1. unsupported (10-10) slab of corundum-type α-Al₂O₃ (space group R-3c) containing 6 cation layers, orientation given in the axes of a 4.8 × 4.8 × 13.0 Å cell, both faces clean: r2SCAN+rVV10 (remark: not checked against measurements; it may have no barrier to the lower form; only metastable) E − E_min (E_min: lowest energy found for this film) 7 meV per cation